- La8CoIn2 (space group C2/m): r²SCAN calculated VBM–CBM gap 0.00 eV
- RbLiMgO2 (space group C2/m): r²SCAN hole mass 11° off the ab-plane normal 4.0 m0, mh at 11° to [100] 7.3 m0, hole effective mass along the b axis 8.6 m0
- SrAgScTe3 (space group Pnma): r2SCAN+rVV10 Te 5p PDOS per atom integrated over occupied states 4.9, centroid of the occupied Te 5p PDOS (E_VBM = 0) -2.55 eV
- Ti6WFe5 (space group Immm): r²SCAN Ti 3d PDOS per atom integrated over occupied states 2.9, normalized first moment of the occupied Ti 3d projected density of states about EF -1.78 eV, W 5d PDOS per atom integrated over occupied states 5.3, normalized first moment of the occupied W 5d projected density of states about EF -1.78 eV, Fe 3d PDOS per atom integrated over occupied states 6.9, normalized first moment of the occupied Fe 3d projected density of states about EF -1.98 eV
- Ca2Zn2Al (space group C2/m): r²SCAN CIELAB lightness L* 84, CIELAB red-green coordinate a* 0.00, CIE b* 4, C* 4
- Pr3NbO4Cl6 (space group P6_3/m): r²SCAN (remark: 4f levels left out) energy above the convex hull 9 meV/atom, density ρ 4.64 g/cc
- TaRhPtCu (space group I-4m2): r²SCAN ⟨V_Bader⟩(Ta) 12.3 Å^3, ⟨V_Bader⟩(Rh) 15.9 Å^3, ⟨V_Bader⟩(Pt) 18.4 Å^3, ⟨V_Bader⟩(Cu) 11.2 Å^3
- YZrGa4 (space group I-4m2): r²SCAN bare intraband plasma frequency ħω_p 3.64 eV, smallest eigenvalue of the unscreened plasma frequency tensor 2.84 eV, position of the lowest plasmon resonance 14.77 eV, percentage of solar radiation absorbed by an opaque slab 49 %, visible transmittance T_vis at a film thickness of 10 nm 24 %, spectral width of the hyperbolic regime 0.00 eV
- SrPt3Zn2 (space group P6/mmm): r²SCAN imaginary dielectric function ε2 (interband only) at 3 eV 8.3, imaginary dielectric function ε2 (interband only) at 5 eV 4.8
- Cs3Eu2Cl9 (space group P-3m1): r2SCAN+rVV10 saturation magnetic polarisation Js 0.31 T
- RbUTaS6 (space group P312): r2SCAN+rVV10 nearest-neighbour Ta–S distance 2.44 Å, nearest-neighbour U–S distance 2.54 Å, nearest-neighbour Rb–S distance 3.30 Å
- Tl2Pb2NpO6 (space group C2/m): r2SCAN shifted to the HSE06 gap principal refractive index at 589 nm (axis inclined 42° to c) 2.31, refractive index at 589 nm in a direction 28° from the a axis 2.45, refractive index along the b axis at 589 nm 2.46
- LaAuAl4 (space group Cmcm): r²SCAN Drude plasma energy ħΩ_p 3.99 eV, root mean square (RMS) electron velocity on the Fermi surface 7.00 ×10⁵ m/s, ρλ 23.6 ×10⁻¹⁶ Ω m², minimum plasma energy ħω_p 3.68 eV, plasma frequency along the direction where it is highest 4.19 eV, ρλ product along the best axis 21.9 ×10⁻¹⁶ Ω m²
- BaAg5Se4 (space group Immm): r2SCAN+rVV10 E_form -0.49 eV atom⁻¹
- CeCr2VO6 (space group R3): r2SCAN+U saturation magnetic polarisation Js 0.32 T
- triclinic TlSbS2: r2SCAN+rVV10 shifted to the HSE06 gap n(0) 3.06, optical permittivity ε_opt 9.35, optical constant n at 589 nm 3.68, optical anisotropy Δn in the long-wavelength limit 0.488, Δn at 589 nm 0.795, absorption threshold for vertical transitions at α = 1 μm⁻¹ 2.08 eV [measured: electronic permittivity 10.732 (300 K, refractive index dispersion)]
- La4Ni3Sn (space group Pmm2): r²SCAN principal EFG component Vzz at the Sn site 3.69 ×10²¹ V/m², ηQ(Sn) 0.85
- La2TiVO6 (space group P21/c): HSE06 calculated VBM–CBM gap 1.73 eV
- Ta5S8 (space group P63/mmc): r²SCAN Ta 5d PDOS per atom integrated over occupied states 4.0, S 3p PDOS per atom integrated over occupied states 4.4, normalized first moment of the occupied S 3p projected density of states about EF -4.36 eV
- Co6Ga5Al (space group Cmmm): r²SCAN Co 3d partial density of states at the Fermi level per eV per Co atom 0.45, Ga 4s partial density of states at the Fermi level per eV per Ga atom 0.010, Ga 4p partial density of states at the Fermi level per eV per Ga atom 0.11, Al 3p partial density of states at the Fermi level per eV per Al atom 0.11
- Nb6Mo5Cr (space group Immm): r²SCAN net spin moment 0.00 μ_B/atom
- Ba4MgSbO8 (space group Cmmm): r²SCAN DOS(EF) (with SOC) 0.30 per eV per atom
- Sc8RhIn3 (space group P6_3mc): r²SCAN DOS at EF 0.24 per eV per atom
- NaYCu2P2 (space group P-3m1): r²SCAN V/N 17.9 Å³ per atom
- Ba2Pd6PtP (space group C2/m): r²SCAN DOS(EF) (with SOC) 0.43 per eV per atom
- Nb5Cr4Al (space group P4/mmm): r²SCAN DOS at EF 0.59 per eV per atom
- FrBrCl (space group I4/mmm): r2SCAN+rVV10 ⟨V_Bader⟩(Fr) 43.1 Å^3, ⟨V_Bader⟩(Br) 38.3 Å^3, ⟨V_Bader⟩(Cl) 35.0 Å^3
- TiSnTe6 (space group C2/m): r2SCAN+rVV10 elastic modulus c44 23.0 GPa, elastic modulus c55 9.3 GPa, elastic modulus c66 9.7 GPa, elastic modulus c15 0.8 GPa, elastic modulus c25 -1.2 GPa, elastic modulus c35 -4.2 GPa
- Nd2ThPN5 (space group I4/mcm): r2SCAN shifted to the HSE06 gap n(0) 2.69, optical permittivity ε_opt 7.22, optical constant n at 589 nm 2.87, optical anisotropy Δn in the long-wavelength limit 0.002, Δn at 589 nm 0.020, absorption threshold for vertical transitions at α = 1 μm⁻¹ 2.35 eV
- MgCo4In6 (space group I-42m): r²SCAN mean Bader charge on magnesium atoms 1.46 e, mean Bader charge on cobalt atoms -0.41 e, mean Bader charge on indium atoms 0.03 e
- CsK2NpO4 (space group C2/m): r2SCAN+U net spin moment 0.25 μ_B/atom
- C14H15NO5 (space group P1): HSE06 calculated VBM–CBM gap 3.67 eV